Task: estimate the HSE06 (partly with r2SCAN force constants) + T-matrix and Boltzmann transport result for an yttrium substitutional (Y$_\text{Si}$) in diamond cubic Si in Fd$\bar{3}$m (q = -1, Y relaxed off-site, no electron–phonon scattering, defect density 1e20 cm⁻³) (remark: the same calculation in r2SCAN missed its lab check on dopants that give free carriers; from a small supercell, whose images affect the defect strongly; rough, as an atom is too loosely held to be harmonic).
Answer: κ$_L$ (300 K, defect mass perturbation only) 96.1 W/m-K and lattice thermal conductivity at 300 K with defect scattering from force-constant changes only 51.5 W/m-K

Task: estimate the RPBE//rev-vdW-DF2 result for the reaction Al(N(CH3)2)2(EtCp)* → Al(N(CH3)2)(EtCp)* + N(CH3)2* on Al/Ir-terminated IrAl(110).
Answer: activation energy (E$_a$) relative to the adsorbed reactant state 1.06 eV and saddle-point energy with respect to the gaseous reactant 0.06 eV

Q: What does RPBE//rev-vdW-DF2 give for CH$_3$CCH(ads) on the mixed Sc–Si termination of ScSi(010) (unit cell edges c < a < b) (remark: the same calculation in rev-vdW-DF2 missed its lab check)?
A: The adsorption energy E$_{ads}$ (negative = bound) is -0.95 eV and the ΔE$_{form}$ (ref. CH$_4$(g) and H$_2$(g)) is 4.02 eV.

Q: What does ωB97M-V//ωB97X-D3(BJ) give for ScS⁻ → S⁻ + Sc (gas phase) (remark: not checked against measurements)?
A: The dissociation energy D_0 is 4.10 eV.

Q: What does harmonic transition-state theory on r2SCAN+rVV10//rev-vdW-DF2 give for the surface reaction SiI$_3$N(CH$_3$)$_2$* → N(CH$_3$)$_2$* + SiI$_3$* on the Si termination of TiSi(210) indexed with b < c < a (remark: the same calculation in rev-vdW-DF2 missed its lab check on barriers; an adsorbate has partly split; only an estimate, as no saddle converged; further bonds break past the saddle)?
A: The common logarithm of the rate constant of the back reaction in s⁻¹ per site, at 300 °C and unit coverages is -3.7.

Q: What does DFT-PBEsol give for Cu (fcc) sigma-3 (111)[1$\bar{1}$0] symmetric tilt grain boundary containing Zr (solute coverage of one atom per 0.66 nm²) (remark: only its sign in r2SCAN was checked against measurements)?
A: The Rice-Wang ΔW$_{sep}$ per solute, most favorable free-surface site on either side of the fracture (< 0 embrittling) is -0.37 eV.

Task: estimate the B2GP-PLYP-D3(BJ)//ωB97X-D3(BJ) result for CoF$_3$ → CoF$_2$ + F (gas phase) (remark: not checked against measurements).
Answer: bond cleavage energy at 0 K 2.77 eV

Task: estimate the ωB97M-V//ωB97X-D3(BJ) result for gaseous MoS3 (name: molybdenum trisulfide).
Answer: S 3p contribution to the orbital from which the electron is removed in vertical ionisation 100 % and rms radius of the hole orbital for vertical ionization 2.3 Å

Task: estimate the r2SCAN with HSE06 band edges result for interstitial Pd in alpha-Si3N4 in P31c (remark: a lower state may be missing; less sure for a partly filled d or f shell; a charge may not be stable; an unsure finite-size correction; the carriers may be the host's own; the host's gap may be too narrow).
Answer: (4-/2-) defect level above the top of the valence band 6.04 eV and (4-/2-) defect level below the bottom of the conduction band 0.09 eV

Q: What does PBEsol (partly with r2SCAN force constants) + T-matrix and Boltzmann transport give for germanium at the zinc position (Ge$_\text{Zn}$) in GaInZnO$_4$ in R3m (ordered cell, q = +2, no phonon-electron scattering, isotropic average) (remark: the same calculation in r2SCAN missed its lab check on dopants that give free carriers; the defect's scattering is probably a little low; the real, disordered material conducts heat much less well)?
A: The defect density threshold for 10% suppression of κ$_{ph}$ at T = 300 K is 6.5e+19 per cm³.

Q: What does ωB97M-V/C-PCM//B3LYP-D4 give for H$_3$O⁺-assisted Si–O scission of Si(NH$_2$)$_3$-OSiH$_3$ (SiON cluster model) by HF in water (associative mechanism, not the lowest pathway located, 3 additional explicit waters, preformed etchant complex at 1 mol/L) (remark: this method missed its lab check)?
A: The maximum Gibbs energy rise from the reactants or any minimum to a later transition state at 25 °C is 102.7 kJ/mol.

Task: estimate the r2SCAN ΔSCF on r2SCAN+rVV10 geometries result for a surface O atom (bonded to 3 Y, and to Hf of the adsorbate; 0.5 Å below the adsorbate-free surface's top heavy atom) beside the adsorbed product of the step O-H* + HfCl4 → O-HfCl3* + HCl on hydroxylated bixbyite Y$_2$O$_3$(111) surface with 3.1 bridging OH groups per nm² (areal coverage of 0.52 per square nanometer) (remark: its lab check passed, but had no case like this; the product may have lower forms).
Answer: O 1s XPS peak position on a binding-energy scale zeroed at the adsorbate-free surface's vacuum level and calibrated with one measured line 534.09 eV, ΔBE(O 1s) vs. the substrate peak 1.20 eV, O 1s BE shift from the substrate line (initial-state part only) 0.98 eV and final-state contribution to the O 1s core-level shift relative to the substrate peak 0.22 eV

Task: estimate the HISS result for a C vacancy near the interface of SiO2 on 4H-SiC(1-100) (5.6 Å past interface 1 into 4H-SiC, position bonded to 4 silicon atoms) (remark: one site in one model; shallow levels aren't counted).
Answer: equilibrium charge state for E$_F$ = E$_{VBM}$ of 4H-SiC 2 e and stable defect charge in the n-type limit (E$_F$ = E$_{CBM}$) of 4H-SiC -4 e

Q: What does r2SCAN-D4/SMD//B3LYP-D4 give for the aqueous cleavage of the Si-H bond of Si(OSiH3)3-H (a cluster model of silicon's native oxide) by F⁻ (1 M etchant, 3 more waters treated explicitly, associative channel) (remark: this method missed its lab check)?
A: The ΔG of the reactant complex vs. separated reactants (25 °C) is 42.0 kJ/mol, the G(adduct intermediate) − G(separated reactants) at 25 °C is 25.0 kJ/mol, the Gibbs energy of the second transition state relative to the separated reactants (Si-O forms, Si-H breaks and 2 H transfers, 25 °C) is 63.8 kJ/mol and the ΔG(separated reactants → product complex) at 25 °C is -64.8 kJ/mol.

Task: estimate the r2SCAN+rVV10 result for H2 adsorbed on a full inhibitor layer of trichloro(propyl)silane (bound by Si(nPr)Cl3 + H* → SiC3H7Cl2* + HCl; 2.7 per nm²) on amorphous Al$_2$O$_3$ film surface with an areal OH density of 7.2/nm² (A = 1.11 nm² per cell) (remark: this method missed its lab check on layers' densities and losses; one patch of a glass that a learned potential made; the slab has a lower form).
Answer: E$_{ads}$ of the molecule (negative = bound) -0.12 eV

Task: estimate the r2SCAN with half a core hole result for an O atom (neighbours Ga at 1.87 Å (which has 5 O), Ga at 1.89 Å (4 O), In at 2.12 Å (5 O)) in amorphous phase of In-Ga-Zn-O with 2:1:1 cation stoichiometry (undefected host, quenched structure no. 2, broadening width 1 eV, energies corrected to reproduce the experimental peak in ZnO) (remark: not checked against measurements; a learned potential made the glass).
Answer: maximum cross section σ$_{max}$ of the sole O K-edge absorption peak 1.24 Mb

Q: What does optB88-vdW//rev-vdW-DF2 give for CH$_2$OH* → HCHO* + H* on Ni/Si-terminated NiSi(111) (remark: not checked against measurements)?
A: The reaction energy E$_{rxn}$, non-interacting separate adsorbates is -1.11 eV.

Q: What does optB88-vdW//r2SCAN+rVV10 give for the reaction Ru(tmm)(CO)3 → Ru(tmm)(CO)2* + CO* (Ru(tmm)(CO)3 = tricarbonyl(trimethylenemethane)ruthenium) on bare platinum(111) (A = 1.07 nm² per cell) (remark: r2SCAN+rVV10 missed its lab check on barriers; its electronic state is in doubt; the adsorbed molecule has a nearly broken bond)?
A: The activation barrier from the adsorbed state is 0.32 eV.

Q: What does PBEsol on rescaled r2SCAN geometries give for one hydrogen atom introduced into the amorphous WN structure (in one cell, at the highest saddle of the easiest endless path, with nearby atoms N 1.42, W 1.83, W 2.03 Å away, without zero-point energy) (remark: not checked against measurements; for H in metallic glasses such barriers are mostly above the measured ones; a learned potential made the glass)?
A: The per-atom activation energy of the permeation coefficient with H$_2$ gas as the reference state is 0.61 eV and the activation barrier for diffusion is 1.06 eV.

Task: estimate the harmonic transition-state theory on RPBE//rev-vdW-DF2 result for Al(N(CH$_3$)$_2$)(ads) → Al(ads) + N(CH$_3$)$_2$(ads) on Mo(111).
Answer: log10(k$_f$/s⁻¹) at 200 °C 10.1, log10(k$_f$/s⁻¹) at 300 °C 10.7, log10(k$_f$/s⁻¹) at 400 °C 11.1 and common logarithm of the rate constant of the back reaction in s⁻¹ per site, at 300 °C and unit coverages 11.5

Task: estimate the r2SCAN+rVV10 result for the reaction Hf(NMe2)4 → HfC8H24N4(H)* (in which the surface's O-H bond parts, with what it took from the surface in brackets; Hf(NMe2)4 = tetrakis(dimethylamido)hafnium) at a full inhibitor layer of butylphosphonic acid (bound by BuPO3H2 + OH* → PC4H10O3* + H2O; 3.3 per nm²) on amorphous HfO$_2$ film surface with an areal OH density of 6.7/nm² (A = 1.19 nm² per cell) (remark: an unconfirmed saddle; one patch of a glass that a learned potential made).
Answer: transition-state N–H distance (reacting atoms) 1.23 Å and transition-state O–H distance (reacting atoms) 1.30 Å

Q: What does LC-ωPBE-D3(BJ)/SMD//B3LYP-D4 give for the aqueous cleavage of the Si-N bond of Si(SiH3)(NH2)2-NHSiH3 (a cluster model of silicon-rich nitride) by water (helped by H3PO4) (3 further explicit waters, etchant at 1 mol/L, an alternative to the lowest path found, associative path) (remark: this method missed its lab check; ωB97M-V's Si-N barriers are far below those from measured etch rates)?
A: The maximum Gibbs energy rise from the reactants or any minimum to a later transition state at 25 °C is 63.8 kJ/mol.

Q: What does DFT (r2SCAN) give for Co at the Σ5 (001) twist grain boundary in fcc Rh (1.38 solute atoms per nm²) (remark: this method missed its lab check)?
A: The energy change on moving the solute from its most stable bulk Rh site to the most stable segregation site (negative if bound) is -0.15 eV.

Q: What does r2SCAN-D4//PBE0-D3(BJ) give for the gas-phase reaction SnCp2 + H2O → SnCp(OH) + CpH (remark: not checked against measurements; the barrier from the reactants' complex may be much higher)?
A: The single-step enthalpy of the transition state relative to separated reactants at 298 K is 24.2 kJ/mol.